We ran DFT (r2SCAN) on neutral antisite Pt on the Nb sublattice (PtNb) (site 2 of 2) in a sheet of Nb2PtS8Sn (36-atom cell) and found that its height between the outermost atoms is 3.293 Å, its mean outward shift of the defect site's first shell of neighbours is -0.073 Å and its largest shift of a host atom is 0.210 Å. We ran DFT (r2SCAN) on Ti substituting for V (13-fold site) in a sheet of V3S2 (6.67% Ti) and found that its height between the outermost atoms is 4.910 Å, its mean distance from the doped site to its 13 nearest neighbours is 2.761 Å and its change in area per atom is 0.805 %. We ran DFT (r2SCAN) on a neutral Se vacancy in a sheet of Ni5SiSe2 (32-atom cell) and found that its height between the outermost atoms is 6.326 Å, its mean outward shift of the defect site's first shell of neighbours is -0.008 Å and its largest shift of a host atom is 0.039 Å. When P substituting for Si in a sheet of SiC (2.78% P) is calculated with hybrid DFT (HSE06), the height between the outermost atoms is 0.000 Å, the mean distance from the doped site to its 3 nearest neighbours is 1.731 Å and the change in area per atom is -0.181 %. We ran DFT (r2SCAN) on Fe substituting for Mn (FeMn) in a sheet of MnS2 (25% Fe) and found that its height between the outermost atoms is 2.642 Å, its mean distance from the doped site to its 6 nearest neighbours is 2.306 Å and its change in area per atom is -1.881 %. When a neutral Ca vacancy in a sheet of Ca2PbBr6 (27-atom cell) is calculated with hybrid DFT (HSE06), the height between the outermost atoms is 3.546 Å, the mean outward shift of the defect site's first shell of neighbours is 0.321 Å and the largest shift of a host atom is 0.691 Å. We ran HSE06+D3 on a 2D form of BiHO6Se2 (space group Cc) (2 layers) and found that its height between the outermost atoms is 12.42 Å and its mean spacing of the layers is 7.403 Å. When a sheet of H3OBr (space group R3m) (1 layer) is calculated with HSE06+D3, the height between the outermost atoms is 1.105 Å and the lattice constant a is 4.953 Å. We ran DFT (PBEsol) on neutral antisite Se on the Mo sublattice (SeMo) (site 1 of 2) in a sheet of Mo2Se6W (27-atom cell) and found that its height between the outermost atoms is 3.474 Å, its mean outward shift of the defect site's first shell of neighbours is 0.115 Å and its largest shift of a host atom is 0.195 Å. We ran DFT (r2SCAN) on Si substituting for P (SiP) in a sheet of MgPSe3 (7.14% Si) and found that its height between the outermost atoms is 3.504 Å, its mean distance from the doped site to its 4 nearest neighbours is 2.245 Å and its change in area per atom is -0.042 %. When a sheet of ZrSSe (space group Pmn21) (5 layers) is calculated with HSE06+D3 (remark: doubtful: the cell may not be fully relaxed), the height between the outermost atoms is 27.83 Å and the mean spacing of the layers is 6.162 Å. When a neutral Pt-on-S antisite in a sheet of PtS2 (36-atom cell) is calculated with hybrid DFT (HSE06), the height between the outermost atoms is 2.744 Å, the mean outward shift of the defect site's first shell of neighbours is 0.012 Å and the largest shift of a host atom is 0.028 Å.